{"formula": "ordered HgSe0.25S0.75", "sg": "Pmn2_1", "xc": "r²SCAN+rVV10", "second-order elastic constant C44 [GPa]": 10.8, "second-order elastic constant C55 [GPa]": 9.9, "second-order elastic constant C66 [GPa]": 11.6}
{"formula": "GeS3Si", "sg": "P2_1/c", "xc": "r²SCAN+rVV10", "second-order elastic constant C46 [GPa]": -0.4}